Computed values

crystal	system	theory	remark	free-surface segregation energy, ΔE_seg^FS, relative to substitutional solute in bulk Au, for the lowest-energy site on either fracture surface (negative = segregation favored) [eV]
F segregated at the Σ5 (310)[001] symmetric tilt grain boundary in fcc Au	0.54 nm² per solute atom	r2SCAN meta-GGA	not checked against measurements	-1.15